Simulation summary

| formula | system | theory | remark | result |
|---|---|---|---|---|
| reaction hfac* → CHC(CF3)O* + CF3CO* on Ru(0001) | hfac: hexafluoroacetylacetonate | RPBE//rev-vdW-DF2 | not checked against measurements | reaction energy (each species adsorbed separately) -0.23 eV |
| clean amorphous HfO<sub>2</sub> surface | etch step *HfBr3 + HBr(g) → *HfBr3-Br + H (on 1 O) (HBr splitting its H-Br bond; once the site has reacted with 3 HBr), A = 1.19 nm² per surface cell | rev-vdW-DF2//r2SCAN+rVV10 | not checked against measurements; a surface atom is also pulled from its site; one patch of a glass that a learned potential made; other bonds change too; the product isn't quite the equation's | reaction energy (from the separated reactants to the product) -1.39 eV |
| bare molybdenum(110) | reaction C3H10NSi* + H2 → C3H11NSi + H* at a full inhibitor layer of hexamethyldisilazane (bound by SiMe3(NHSiMe3) → SiC3H10N* + SiC3H9*; 1.3 per nm²), slab cell with a surface area of 1.54 nm² | RPBE//r2SCAN+rVV10 | r2SCAN+rVV10 missed its lab check on layers' densities and losses | reaction energy (from the separated reactants to the adsorbed products) -0.27 eV; reaction energy (from the separated reactants to the separated products) -0.45 eV; desorption energy of the gaseous product -0.18 eV |
| the reaction SiCl* + H* → HCl* + Si* on Rh(111) | - | optB88-vdW//rev-vdW-DF2 | not checked against measurements | reaction energy (each species adsorbed separately) 1.54 eV |